{"formula": "Sn3As4", "sg": "P-43m", "xc": "r2SCAN+SOC", "B0 [GPa]": 43}
{"formula": "In4PN3", "sg": "P-43m", "xc": "MACE-MPA-0 (machine-learned potential)", "B0 [GPa]": 108}
{"formula": "NiAs-type CuSn", "sg": "P63/mmc", "xc": "PET-OMat-S (machine-learned potential)", "B0 [GPa]": 66}
{"formula": "InB3P4", "sg": "P-43m", "xc": "GGA-PBEsol", "B0 [GPa]": 126}
{"formula": "In2GaSb2P", "sg": "Imm2", "xc": "GGA-PBEsol", "B0 [GPa]": 52}
{"formula": "GaAl2Sb3", "sg": "P3m1", "xc": "LDA", "B0 [GPa]": 56}
{"formula": "HfZr2TiN4", "sg": "Pmm2", "xc": "MACE-MPA-0 (machine-learned potential)", "B0 [GPa]": 263}
{"formula": "MgCd2Te3", "sg": "P63mc", "xc": "r²SCAN", "B0 [GPa]": 40}